We ran r2SCAN on Na2CrVSe4 (No. 10) and found that its net magnetic moment μ is 0.62 μB per atom.

When KMn5(SeO3)6 (No. 15) is calculated with r²SCAN+U, the net magnetic moment μ is 0.00 μB per atom.

We ran r²SCAN+rVV10 on TlHgUCl6 (P-31c) and found that its net magnetic moment μ is 0.00 μB per atom.

When Na2BiCrSe4 (P2/m) is calculated with r2SCAN, the net magnetic moment μ is 0.00 μB per atom.

When Ni4Pt2Ga (No. 1) is calculated with r2SCAN, the net magnetic moment μ is 0.39 μB per atom.

We ran r2SCAN on Al6Am4O12Se (No. 217) and found that its net magnetic moment μ is 0.00 μB per atom.

When Gd3Ni2Rh2Si4 (Immm) is calculated with r2SCAN, the net magnetic moment μ is 0.00 μB per atom.

We ran r2SCAN on Fe2PdPt8 (C2/m) and found that its net magnetic moment μ is 0.87 μB per atom.

We ran r²SCAN+rVV10 on Cs2BaNp2S7 (No. 139) and found that its net magnetic moment μ is 0.00 μB per atom.

We ran r²SCAN+U on Ni3TeO6 (No. 14) and found that its net magnetic moment μ is 0.00 μB per atom.

When NiMn10N8 (C2/m) is calculated with r2SCAN, the net magnetic moment μ is 0.00 μB per atom.

When RbCe2Br8 (P-1) is calculated with r²SCAN+U, the net magnetic moment μ is 0.09 μB per atom.

We ran r²SCAN+U on Rb2AlNp3O12 (C2/m) and found that its net magnetic moment μ is 0.00 μB per atom.

When Nb6Mo5Mn (No. 71) is calculated with r2SCAN, the net magnetic moment μ is 0.00 μB per atom.

When CaMn2PN (No. 63) is calculated with r2SCAN, the net magnetic moment μ is 0.00 μB per atom.

When Cs2Y2PuS6 (C2/m) is calculated with r²SCAN+rVV10, the net magnetic moment μ is 0.00 μB per atom.

We ran r²SCAN+U on CoMnV4O12 (No. 1) and found that its net magnetic moment μ is 0.44 μB per atom.

When Ba2Ca (No. 62) is calculated with r2SCAN, the net magnetic moment μ is 0.00 μB per atom.

We ran r2SCAN on ScTi2Al3 (No. 74) and found that its net magnetic moment μ is 0.00 μB per atom.

We ran r²SCAN+rVV10 on C6H18Cl2MnN18O4 (No. 143) and found that its net magnetic moment μ is 0.10 μB per atom.

When rocksalt CeP is calculated with r²SCAN+rVV10, the net magnetic moment μ is 0.44 μB per atom.

We ran r2SCAN on Hf4Cr2In5 (P2/m) and found that its net magnetic moment μ is 0.45 μB per atom.

We ran r²SCAN+U+rVV10 on Cs2GaTiCl6 (No. 71) and found that its net magnetic moment μ is 0.00 μB per atom.

When Ti3V3Sn2 (No. 155) is calculated with r2SCAN, the net magnetic moment μ is 0.00 μB per atom.